DFT results

Au-Cu-Sn compound AuCuSn2 (R-3), (11-20) slab, slab thickness = 11.0 Å
functional: r2SCAN+SOC
work function: 4.47 eV

Mg-Ru-Sn compound Mg2RuSn (P6_3/mmc), (0001) slab, slab thickness = 8.6 Å
functional: DFT-r2SCAN
work function: 3.21 eV

Ru-Co-Cu compound Ru3Co2Cu (Amm2), (0 1 0) slab, slab thickness = 6.6 Å
functional: DFT-r2SCAN
remark: doubtful
work function: 4.45 eV

Ba4Mg5Y, (110) film, about 12 Å thick (on the ordered crystal's own axes)
functional: DFT-PBEsol
work function: 2.63 eV